With DFT-PBEsol, we obtain for AuZn2Pd [No. 123] a density of states N(E) averaged over approximately E_F ± 0.2 eV of 0.313 states/eV per atom, a mean Fermi speed of 10.06 10⁵ m/s, a shear modulus (VRH average) of 23.30 GPa, a VRH-averaged elastic modulus E of 66.55 GPa, an elastic constant C11 of 157.4 GPa and an elastic constant C12 of 155.8 GPa.
With DFT (LDA), we obtain for Sc2Ni9Ga [No. 123] ((001) plane strained biaxially by -2.4%) a net magnetic moment μ of 0.04 Bohr magnetons per atom.
Calculations on IrAg2CuAl4 [No. 156] ((0001) plane strained biaxially by +1.5%) with DFT-HSE06 yield a calculated energy gap of 0.00 eV.
Calculations on Al7NSb6 [No. 119] with MACE-MPA-0 (machine-learned potential) (remark: without LO-TO splitting) yield a maximum zone-center phonon frequency (no LO-TO splitting) of 370 cm^-1.